amorphous phase of In-Ga-Zn-O with 3:2:1 cation stoichiometry, O atom (bonded to 1 In and 2 Ga; 3.90 Å from the defect) at interstitial H (charge -1; as H on metal; nearest metals In at 1.8 Å, In at 1.9 Å, Ga at 2.9 Å, Ga at 3.0 Å and Ga at 3.1 Å) / r2SCAN (remark: not checked against measurements; a learned potential made the glass; usually not the lowest form at this charge; includes a lasting rearrangement of the glass; without the cell's charged background, about 0.2 eV higher per unit of positive charge; with the core hole its sign may differ) / initial-state O 1s binding energy relative to the average for oxygen in the defect-free film: -0.37 eV / initial-state O 1s core-level shift (CLS) from the same atom's binding energy in the pristine structure: -0.35 eV
amorphous phase of In-Ga-Zn-O with 2:3:1 cation stoichiometry, O atom (of a hydroxyl; neighbours In at 2.29 Å (which has 6 O), In at 2.38 Å (5 O), In at 2.41 Å (6 O); H at 0.983 Å; 0.98 Å from the defect) at interstitial H (charge -1; as a hydroxyl; nearest metals Ga at 2.3 Å, In at 2.8 Å, In at 2.8 Å, In at 2.9 Å and Ga at 2.9 Å) / r2SCAN (remark: not checked against measurements; a learned potential made the glass; metals trap two of the electrons, and in HSE06 such forms are almost never as stable as charge +1; includes a lasting rearrangement of the glass; without the cell's charged background, about 0.2 eV higher per unit of positive charge; with the core hole its sign may differ) / initial-state O 1s binding energy relative to the average for oxygen in the defect-free film: 0.35 eV / initial-state O 1s core-level shift (CLS) from the same atom's binding energy in the pristine structure: 0.04 eV
a-GaZnO (Ga:Zn = 2:1), O atom (bonded to 2 Ga and 1 Zn; 3.63 Å from the defect) at interstitial H (charge -1; as a hydroxyl; nearest metals Ga at 2.3 Å, Zn at 2.5 Å, Ga at 2.7 Å, Zn at 2.8 Å and Ga at 2.9 Å) / r2SCAN (remark: not checked against measurements; a learned potential made the glass; metals trap two of the electrons; without the cell's charged background, about 0.2 eV higher per unit of positive charge; with the core hole its sign may differ) / initial-state O 1s binding energy relative to the average for oxygen in the defect-free film: -0.37 eV / initial-state O 1s core-level shift (CLS) from the same atom's binding energy in the pristine structure: -0.27 eV
a-InZnO (In:Zn = 1:2), O atom (bonded to 1 In and 3 Zn; 3.86 Å from the defect) at interstitial H (charge -1; as H on metal; nearest metals In at 1.8 Å, Zn at 1.9 Å, Zn at 2.1 Å, In at 2.9 Å and In at 2.9 Å) / r2SCAN (remark: not checked against measurements; a learned potential made the glass; usually not the lowest form at this charge; without the cell's charged background, about 0.2 eV higher per unit of positive charge; with the core hole its sign may differ) / initial-state O 1s binding energy relative to the average for oxygen in the defect-free film: -0.04 eV / initial-state O 1s core-level shift (CLS) from the same atom's binding energy in the pristine structure: 0.00 eV
a-GaZnO (Ga:Zn = 1:2), O atom (bonded to 4 Zn; 3.34 Å from the defect) at an O vacancy holding one H (charge +1; as H on metal; the missing O was bonded to 4 Zn; nearest metals Zn at 1.7 Å, Zn at 2.0 Å, Zn at 2.2 Å, Zn at 2.7 Å and Zn at 3.2 Å) / r2SCAN (remark: not checked against measurements; a learned potential made the glass; without the cell's charged background, about 0.2 eV higher per unit of positive charge; with the core hole its sign may differ) / initial-state O 1s binding energy relative to the average for oxygen in the defect-free film: -0.06 eV / initial-state O 1s core-level shift (CLS) from the same atom's binding energy in the pristine structure: 0.06 eV
amorphous phase of In-Ga-Zn-O with 1:3:6 cation stoichiometry, O atom (bonded to 1 Ga and 2 Zn; 3.30 Å from the defect) at an O vacancy (charge 0; the missing O was bonded to 1 Ga and 3 Zn; nearest metals Zn at 1.5 Å, Ga at 1.6 Å, Zn at 2.0 Å, Zn at 2.7 Å and Zn at 3.5 Å) / r2SCAN (remark: not checked against measurements; a learned potential made the glass; with the core hole its sign may differ) / initial-state O 1s binding energy relative to the average for oxygen in the defect-free film: -0.47 eV / initial-state O 1s core-level shift (CLS) from the same atom's binding energy in the pristine structure: -0.52 eV
amorphous In-Zn oxide (In:Zn = 1:3), O atom (bonded to 1 In and 2 Zn; 3.61 Å from the defect) at interstitial H (charge -1; as H on metal; nearest metals In at 1.8 Å, Zn at 2.5 Å, Zn at 2.6 Å, Zn at 2.7 Å and Zn at 3.2 Å) / r2SCAN (remark: not checked against measurements; a learned potential made the glass; usually not the lowest form at this charge; without the cell's charged background, about 0.2 eV higher per unit of positive charge; with the core hole its sign may differ) / initial-state O 1s binding energy relative to the average for oxygen in the defect-free film: -0.64 eV / initial-state O 1s core-level shift (CLS) from the same atom's binding energy in the pristine structure: 0.09 eV
amorphous phase of In-Ga-Zn-O with 1:1:4 cation stoichiometry, O atom (bonded to 1 Ga and 2 Zn; 2.96 Å from the defect) at an O vacancy with one H 3.4 Å away (charge -1; as H on metal; the missing O was bonded to 1 Ga and 2 Zn; the metals nearest to the vacant site are Zn at 1.6 Å, Zn at 1.7 Å, Zn at 2.1 Å, Zn at 2.2 Å and Zn at 3.3 Å) / r2SCAN (remark: not checked against measurements; a learned potential made the glass; it may ionize in a larger cell; metals trap two of the electrons, and in HSE06 such forms are almost never as stable as charge +1; includes a lasting rearrangement of the glass; without the cell's charged background, about 0.2 eV higher per unit of positive charge; with the core hole its sign may differ) / initial-state O 1s binding energy relative to the average for oxygen in the defect-free film: -0.44 eV / initial-state O 1s core-level shift (CLS) from the same atom's binding energy in the pristine structure: 0.15 eV
amorphous In-Ga-Zn oxide (In:Ga:Zn = 10:1:1), O atom (bonded to 3 In; 3.86 Å from the defect) at interstitial H (charge -1; as H on metal; nearest metals In at 1.9 Å, In at 2.1 Å, Ga at 2.3 Å, Ga at 2.6 Å and In at 2.8 Å) / r2SCAN (remark: not checked against measurements; a learned potential made the glass; usually not the lowest form at this charge; without the cell's charged background, about 0.2 eV higher per unit of positive charge; with the core hole its sign may differ) / initial-state O 1s binding energy relative to the average for oxygen in the defect-free film: -0.35 eV / initial-state O 1s core-level shift (CLS) from the same atom's binding energy in the pristine structure: -0.07 eV
amorphous In-Ga oxide (In:Ga = 1:2), O atom (bonded to 1 In and 3 Ga; 3.88 Å from the defect) at an O vacancy (charge +2; the missing O was bonded to 2 In and 2 Ga; nearest metals In at 2.0 Å, Ga at 2.3 Å, Ga at 2.4 Å, In at 2.5 Å and In at 3.5 Å) / r2SCAN (remark: not checked against measurements; a learned potential made the glass; without the cell's charged background, about 0.2 eV higher per unit of positive charge; with the core hole its sign may differ) / initial-state O 1s binding energy relative to the average for oxygen in the defect-free film: 0.41 eV / initial-state O 1s core-level shift (CLS) from the same atom's binding energy in the pristine structure: 0.20 eV
a-GaZnO (Ga:Zn = 1:5), O atom (bonded to 2 Ga and 1 Zn; 3.86 Å from the defect) at interstitial H (charge -1; as a hydroxyl; nearest metals Zn at 2.5 Å, Zn at 2.5 Å, Zn at 3.3 Å, Zn at 3.4 Å and Zn at 3.6 Å) / r2SCAN (remark: not checked against measurements; a learned potential made the glass; it may ionize in a larger cell; metals trap two of the electrons, and in HSE06 such forms are almost never as stable as charge +1; without the cell's charged background, about 0.2 eV higher per unit of positive charge; with the core hole its sign may differ) / initial-state O 1s binding energy relative to the average for oxygen in the defect-free film: 0.21 eV / initial-state O 1s core-level shift (CLS) from the same atom's binding energy in the pristine structure: -0.10 eV
amorphous In-Ga oxide (In:Ga = 1:1), O atom (bonded to 3 In and 1 Ga; 2.85 Å from the defect) at an O vacancy with one H 3.2 Å away (charge -1; as H on metal; the missing O was bonded to 1 In and 2 Ga; the metals nearest to the vacant site are In at 1.7 Å, Ga at 1.7 Å, Ga at 2.2 Å, Ga at 2.6 Å and Ga at 3.5 Å) / r2SCAN (remark: not checked against measurements; a learned potential made the glass; metals trap two of the electrons, and in HSE06 such forms are almost never as stable as charge +1; includes a lasting rearrangement of the glass; without the cell's charged background, about 0.2 eV higher per unit of positive charge; with the core hole its sign may differ) / initial-state O 1s binding energy relative to the average for oxygen in the defect-free film: 0.42 eV / initial-state O 1s core-level shift (CLS) from the same atom's binding energy in the pristine structure: 0.03 eV
amorphous Ga-Zn oxide (Ga:Zn = 5:1), O atom (bonded to 2 Ga and 1 Zn; to 3 Ga and 1 Zn without the defect; 1.33 Å from the defect) at an O vacancy (charge +2; the missing O was bonded to 3 Ga and 1 Zn; nearest metals Ga at 1.9 Å, Ga at 2.3 Å, Zn at 2.5 Å, Ga at 2.8 Å and Ga at 3.0 Å) / r2SCAN (remark: not checked against measurements; a learned potential made the glass; includes a lasting rearrangement of the glass; without the cell's charged background, about 0.2 eV higher per unit of positive charge; with the core hole its sign may differ) / initial-state O 1s binding energy relative to the average for oxygen in the defect-free film: 0.42 eV / initial-state O 1s core-level shift (CLS) from the same atom's binding energy in the pristine structure: 0.58 eV
non-crystalline InGaZnO4, O atom (bonded to 3 In and 1 Zn; 3.41 Å from the defect) at an O vacancy with one H 2.1 Å away (charge -1; as H on metal; the missing O was bonded to 1 Ga and 2 Zn; the metals nearest to the vacant site are Zn at 1.4 Å, Ga at 1.6 Å, Zn at 2.8 Å, Zn at 3.4 Å and Zn at 3.6 Å) / r2SCAN (remark: not checked against measurements; a learned potential made the glass; metals trap two of the electrons, and in HSE06 such forms are almost never as stable as charge +1; without the cell's charged background, about 0.2 eV higher per unit of positive charge; with the core hole its sign may differ) / initial-state O 1s binding energy relative to the average for oxygen in the defect-free film: -0.03 eV / initial-state O 1s core-level shift (CLS) from the same atom's binding energy in the pristine structure: -0.11 eV
a-GaZnO (Ga:Zn = 1:1), O atom (bonded to 1 Ga and 2 Zn; 3.34 Å from the defect) at an O vacancy (charge +2; the missing O was bonded to 1 Ga and 3 Zn; nearest metals Ga at 2.1 Å, Zn at 2.7 Å, Zn at 2.8 Å, Zn at 2.9 Å and Ga at 3.2 Å) / r2SCAN (remark: not checked against measurements; a learned potential made the glass; includes a lasting rearrangement of the glass; without the cell's charged background, about 0.2 eV higher per unit of positive charge; with the core hole its sign may differ) / initial-state O 1s binding energy relative to the average for oxygen in the defect-free film: -0.26 eV / initial-state O 1s core-level shift (CLS) from the same atom's binding energy in the pristine structure: 0.35 eV
amorphous In-Ga-Zn oxide (In:Ga:Zn = 3:1:1), O atom (bonded to 4 In; 2.92 Å from the defect) at interstitial H (charge +1; as a hydroxyl; nearest metals In at 2.5 Å, Ga at 2.6 Å, Zn at 2.6 Å, In at 2.6 Å and In at 2.7 Å) / r2SCAN (remark: not checked against measurements; a learned potential made the glass; without the cell's charged background, about 0.2 eV higher per unit of positive charge; with the core hole its sign may differ) / initial-state O 1s binding energy relative to the average for oxygen in the defect-free film: 0.65 eV / initial-state O 1s core-level shift (CLS) from the same atom's binding energy in the pristine structure: 0.14 eV